DFT results

| crystal | case | functional | remark | result |
|---|---|---|---|---|
| free-standing cubic (P4̄3m) ZrO₂(111) slab with 5 cation layers | at -4.5% biaxial strain, bare, held to its symmetry | r2SCAN+rVV10 | the same calculation in HSE06 missed its lab check; keeps its phase only while its symmetry is held; the k-mesh can miss a band edge | ionisation energy from the bulk band edge (polarisation's positive face) 7.82 eV; ionization energy from the bulk VBM at the negative polar surface 7.45 eV |
| vacuum-separated Hf₀.₅Zr₀.₅O₂ (101) slab containing 8 cation layers and constructed from the monoclinic structure (space group P21/c) | Hf and Zr in alternate planes, with 3 H2O taken up on each face per 41 Å² cell | r2SCAN+rVV10 | not checked against measurements; sensitive to the arrangement of H; the k-mesh can miss a band edge | energy from the valence band maximum to the vacuum level (average of both surfaces) 6.15 eV; electron affinity referenced to the mean vacuum level of the two surfaces 1.58 eV; calculated band gap Eg (counting any surface states) 4.56 eV |
| freestanding (100)-oriented tetragonal HfO₂ (P42/nmc) thin film with a thickness of 8 cation layers | indexed on a 3.6 × 3.6 × 5.2 Å cell, with 1 × (O replaced by NH) on each face per 37 Å² cell | HSE06 on r2SCAN+rVV10 geometries | this method missed its lab check; it may have no barrier to the lower form; sensitive to the arrangement of H; only metastable; the k-mesh can miss a band edge | ionization energy from the bulk VBM averaged over both surfaces 7.16 eV |